First-principles data

According to r²SCAN+rVV10, the reaction N-SiH2(NEt2)* + NH2 → N-SiH(NH2)(NEt2)* + H (ligand's substitution by a radical; following N-H* + SiH2(NEt2)2 → N-SiH2(NEt2)* + HNEt2; the grafted Si is bonded to one NH of the surface) on β-Si3N4(0001) with 6.0 NH2 and 6.0 NH per nm² (1.50 nm² cell) has a Bader charge of the reacting Si atom at the transition state of 3.03 e, a Bader charge of the reacting H atom at the transition state of -0.56 e and a Bader charge of the reacting N atom at the transition state of -0.89 e. According to r²SCAN+rVV10, the reaction Si-H* + WF6 → Si-WF5* + HF (ligand exchange on a hydrogen-ended surface) on 4H-SiC(0001) with one H adatom on each top-layer Si (slab area 0.98 nm² per cell) (remark: on the hexagonally stacked one of this polytype's two terraces; charges from the smooth valence density) has a Bader charge of the reacting Si atom at the transition state of 1.96 e, a Bader charge of the reacting H atom at the transition state of 0.60 e, a Bader charge of the reacting W atom at the transition state of 3.02 e and a Bader charge of the reacting F atom at the transition state of -0.74 e.